V2Ru5AlB2 (space group P4/mbm)
functional: r²SCAN
mean spins by Hirshfeld partitioning (V): 0.59 μB